First-principles data

crystal  symmetry  method  bulk modulus [GPa]
Mn4B6O12Te  I-43m  r2SCAN+U  173